First-principles data

formula & symmetry & case & method & remark & result \\
\hline
Cu3Rh & R-3m & - & DFT-PBE & - & in-plane ρλ product 7.604 10⁻¹⁶ Ω m²; ρλ product along [001] 9.003 10⁻¹⁶ Ω m² \\
Cd$_4$As$_2$S & No. 156 & - & SevenNet-0 (machine-learned potential) & - & ΔH$_f$ -0.18 eV per atom \\
ordered OsGe$_{0.25}$Si$_{0.75}$ & No. 146 & -1.5% biaxial strain in the (11-20) plane & DFT-PBEsol & doubtful & direction-averaged hole mass m$_h$ (harmonic mean) 1.292 m0 \\
NiCo$_2$Ru$_2$Si$_{10}$ & No. 160 & +3% biaxial strain in the (0001) plane & WC & - & calculated VBM–CBM gap 0.00 eV \\
HgCdSeTe & No. 25 & +3.6% shear strain between [001] and [010] & DFT (r2SCAN) & - & E(ε) − E(0) 2.514 meV/atom; τ 0.701 GPa \\
AsMn$_2$SbO$_6$ & No. 160 & +1.5% biaxial strain in the (0001) plane & DFT-PBE & - & cell length a 5.675 Å; cell parameter along the c axis 14.46 Å; mass density 4.972 g cm⁻³; ⟨d$_{NN}$⟩ 1.936 Å; minimum distance from As to its nearest neighbors 1.870 Å; first-shell As bond distance (max.) 1.870 Å \\
NbZrB$_4$ & No. 191 & - & WC & - & mean density of states in a window of roughly ±0.2 eV centred on E$_F$ 0.229 states/eV per atom \\
ordered W$_{0.5}$Mo$_{0.5}$Se$_2$ & No. 164 & - & PBE+D3(BJ) & - & cell length a 3.279 Å; cell parameter along the c axis 25.51 Å; mass density 8.325 g cm⁻³; ⟨d$_{NN}$⟩ 2.532 Å; minimum distance from W to its nearest neighbors 2.536 Å; first-shell W bond distance (max.) 2.536 Å \\
Hf$_2$PbBaO$_6$ & No. 123 & - & DFT-PBEsol & - & mass density 9.392 g cm⁻³; ⟨d$_{NN}$⟩ 2.231 Å; cell length a 4.132 Å; cell parameter along the c axis 8.259 Å; mean bond length between the Pb site and its 12 nearest neighbours 2.914 Å \\
Ti$_3$NbO$_8$ & No. 12 & +2.4% biaxial strain in the (001) plane, other dimensions held & PET-OMat-S (machine-learned potential) & - & E(ε) − E(0) 18.11 meV/atom; mean in-plane stress σ$_∥$ (positive = tensile) 10.41 GPa \\
AuAg8In2Sb & Amm2 & +0.8% biaxial strain in the (001) plane & DFT-PBE & - & cell length a 4.219 Å; b-axis length 6.204 Å; cell parameter along the c axis 18.00 Å; mass density 9.948 g cm⁻³; ⟨d$_{NN}$⟩ 2.909 Å; minimum distance from Sb to its nearest neighbors 2.915 Å \\
Al$_3$Ti$_2$C$_4$ & No. 194 & - & DFT-PBEsol & - & ΔH$_f$ -0.43 eV per atom \\